{"compound": "a 4-layer stack of WS2 in AbA BaB AcA CaC stacking", "system": "sites lettered from the bottom, anions in capitals", "method": "DFT-LDA", "remark": "not checked against measurements", "mean electrostatic potential at layer 2's atoms minus layer 1's (from the bottom) [mV]": 12.2, "mean electrostatic potential at layer 3's atoms minus layer 2's (from the bottom) [mV]": -77.8, "mean electrostatic potential at layer 4's atoms minus layer 3's (from the bottom) [mV]": -13.0}
{"compound": "a 5-layer stack of MoS2 in AbA BcB CaC BcB CbC stacking", "system": "sites lettered from the bottom, anions in capitals", "method": "r2SCAN+rVV10", "remark": "not checked against measurements", "mean electrostatic potential at layer 2's atoms minus layer 1's (from the bottom) [mV]": -47.1, "electron transfer upward from layer 1 to layer 2 [×10¹² cm⁻²]": 1.69, "mean electrostatic potential at layer 3's atoms minus layer 2's (from the bottom) [mV]": -55.1, "electron transfer upward from layer 2 to layer 3 [×10¹² cm⁻²]": 1.79, "mean electrostatic potential at layer 4's atoms minus layer 3's (from the bottom) [mV]": 53.9, "electron transfer upward from layer 3 to layer 4 [×10¹² cm⁻²]": -1.78}
{"compound": "a 3-layer stack of WSe2 in AbA CaC AbA stacking", "system": "sites lettered from the bottom, anions in capitals", "method": "DFT-LDA", "remark": "not checked against measurements", "mean electrostatic potential at layer 2's atoms minus layer 1's (from the bottom) [mV]": 75.9, "mean electrostatic potential at layer 3's atoms minus layer 2's (from the bottom) [mV]": -75.9}
{"compound": "3-layer stack of BN in Ab Ca Ab stacking", "system": "site letters run upward through the stack, cations lowercase and anions uppercase", "method": "optB86b-vdW", "remark": "not checked against measurements", "mean electrostatic potential at layer 2's atoms minus layer 1's (from the bottom) [mV]": -113.6, "mean electrostatic potential at layer 3's atoms minus layer 2's (from the bottom) [mV]": 113.6}
{"compound": "3-layer stack of InSe in AbbA CaaC AccA stacking", "system": "site letters run upward through the stack, cations lowercase and anions uppercase", "method": "rev-vdW-DF2", "remark": "not checked against measurements", "mean electrostatic potential at layer 2's atoms minus layer 1's (from the bottom) [mV]": 26.1, "mean electrostatic potential at layer 3's atoms minus layer 2's (from the bottom) [mV]": -20.1}